{"formula": "Ba3SiO", "sg": "No. 62", "xc": "r²SCAN+rVV10", "average linear thermal expansion coefficient at 300 K [10⁻⁶/K]": 12.0, "mean linear CTE at 300 K (full QHA) [10⁻⁶/K]": 12.8, "thermodynamic Gruneisen parameter (300 K)": 1.17, "(∂P/∂T)_V at 300 K [MPa/K]": 1.5, "ΔV_ZP/V_static [% of volume]": 0.43, "V(300 K) [Å³ per atom]": 30.75}